DFT results

Calculations on Mg2Au3Ag4 in C2/m (at 5 GPa) with SevenNet-0 (machine-learned potential) yield a volume of 17 Å³ per atom.